Simulation summary

TiO in P-62m by r2SCAN+U => B<sub>0</sub> 191 GPa
YGa3N4 in Pmn21 by r2SCAN => net magnetization 0.0 Bohr magnetons per atom
BeHf2O4 in I4/mmm by PBEsol => average volume per atom 9 Å³ per atom
α-MnSe in Fm-3m by r2SCAN+rVV10 => calculated E<sub>g</sub> 1.4 eV; vs observed: band gap 2.5 eV (NaCl type)
ScVN<sub>2</sub> in R-3m by PBEsol+DMFT at 600 K => magnetic-ion contribution to the states at the poorer edge of the DMFT gap (0 if there is no gap or a wide band sets it) 0.00 %
Ga7B3 in Fm-3 by r2SCAN => net magnetization 0.0 Bohr magnetons per atom
Sc<sub>2</sub>Co<sub>3</sub>Ni<sub>5</sub> in C2/m by r2SCAN => max. atomic moment 1.84 Bohr magnetons, spontaneous magnetization 0.56 T, absolute value of the spin polarization at E<sub>F</sub> 52 %, magnetic energy difference ΔE = E<sub>other</sub> − E<sub>FM</sub> (lowest-energy other order) 11 meV per magnetic atom
Cs10Rb2TiPb5Sn3S4 in P1, start: r²SCAN by GW (G0W0@r2SCAN) => calculated E<sub>g</sub> 1.7 eV
YMgRh2IrZn in P3m1 by r2SCAN => G 53 GPa, Young modulus 142 GPa
K3Mn5Al2TiO16 in P1 by HSE06 => calculated E<sub>g</sub> (direct) 2.85 eV
AgInZrTe<sub>4</sub> in Cm by r2SCAN+rVV10 => crystal density 6.04 g/cm3, energy relative to competing phases 36 meV atom⁻¹, cohesive energy E<sub>c</sub> 3.72 eV atom⁻¹, electronic DOS g(E<sub>F</sub>) 0.11 per eV per atom
NaFe<sub>4</sub>In<sub>2</sub>SbO<sub>12</sub> in R3 by r2SCAN+U => formation energy from the elements -1.7 eV atom⁻¹
MnAu<sub>5</sub> in P-3m1 by r2SCAN => spin-spiral energy gain over the lowest collinear state 0.0 meV per magnetic atom, turn angle per unit length of the magnetic spiral 0 ° per nm, deviation from collinearity of the nearest mutually rotated spins in the spin spiral 0.00 deg
Hg<sub>4</sub>Po<sub>3</sub>Te in P-43m by r2SCAN+rVV10 => net magnetization 0.0 Bohr magnetons per atom
Ag<sub>3</sub>SbS<sub>4</sub> in I-42m by r2SCAN+rVV10 => formation energy from the elements -0.2 eV atom⁻¹
ZnHfRuO<sub>6</sub> in P-42<sub>1</sub>m by r2SCAN+rVV10 (remark: the magnetic order is undecided) => net magnetization 0.2 Bohr magnetons per atom